Q: What does PBEsol give for CuMoTi (P4/nmm, No. 129) (remark: without LO-TO splitting)?
A: The highest optical phonon frequency at Γ is 285 cm-1.

Task: estimate the PBEsol result for Hg₅Se₄Te (R3m, No. 160) (lattice parameters set to Cd₅Se₄Te values) (remark: without LO-TO splitting).
Answer: highest optical phonon frequency at Γ 180 cm-1

Q: What does r²SCAN give for BaNa₂Sb₂Sr (P-4m2, No. 115) (lattice parameters set to Na₂BaSrAs₂ values) (remark: without LO-TO splitting)?
A: The highest optical phonon frequency at Γ is 192 cm-1.

Task: estimate the SevenNet-l3i5 (machine-learned potential) result for CrIr₅ (P-62m, No. 189) (remark: without LO-TO splitting).
Answer: highest optical phonon frequency at Γ 251 cm-1

Q: What does EAM (force field) give for Co₂Fe₇ (P-31m, No. 162) (remark: without LO-TO splitting)?
A: The highest optical phonon frequency at Γ is 252 cm-1.

Task: estimate the PBEsol result for Fe₂Na₂OTe₂ (I4/mmm, No. 139) (lattice parameters set to Na₂Fe₂OSe₂ values) (remark: without LO-TO splitting).
Answer: highest optical phonon frequency at Γ 408 cm-1

Task: estimate the PBEsol result for fluorite-type AuIn₂ (uniaxially strained by +1.5% along [110], zero transverse strain) (remark: without LO-TO splitting).
Answer: highest optical phonon frequency at Γ 117 cm-1

Q: What does PBEsol give for BiCl₆MgRb (P312, No. 149) (remark: without LO-TO splitting)?
A: The highest optical phonon frequency at Γ is 283 cm-1.

Q: What does PBEsol give for C₄GeSi₃ (P-4m2, No. 115) (remark: without LO-TO splitting)?
A: The highest optical phonon frequency at Γ is 889 cm-1.

Task: estimate the PBEsol result for Bi₄CdGa₄Te (R3m, No. 160) (+1.5% isotropic strain within the (11-20) plane) (remark: without LO-TO splitting).
Answer: highest optical phonon frequency at Γ 182 cm-1

Q: What does PBEsol give for CsI₆InSr (P312, No. 149) (remark: without LO-TO splitting)?
A: The highest optical phonon frequency at Γ is 147 cm-1.

Task: estimate the r²SCAN result for AlAu₃Zn₂ (Cmmm, No. 65) (under 5 GPa pressure) (remark: without LO-TO splitting).
Answer: highest optical phonon frequency at Γ 270 cm-1

Task: estimate the r²SCAN result for MgCd5Se4Te2 (P3m1) (remark: without LO-TO splitting).
Answer: highest optical phonon frequency at Γ 263 cm-1

Q: What does HSE06 give for NaPt₂Te₃ (R-3m, No. 166) (remark: without LO-TO splitting)?
A: The highest optical phonon frequency at Γ is 192 cm-1.

Task: estimate the HSE06 result for BaHf2As2 (I4/mmm) (remark: without LO-TO splitting).
Answer: highest optical phonon frequency at Γ 215 cm-1

Task: estimate the r²SCAN result for InB3AsSb3 (P3m1) (remark: without LO-TO splitting).
Answer: highest optical phonon frequency at Γ 640 cm-1